First-principles data

| compound | theory | remark | reaction energy at infinite separation of the adsorbed species [eV] |
|---|---|---|---|
| the reaction SiBr2Cl2* → SiBrCl2* + Br* on Si-terminated HfSi(210) (axes b < c < a) | r2SCAN+rVV10//rev-vdW-DF2 | not checked against measurements | -2.26 |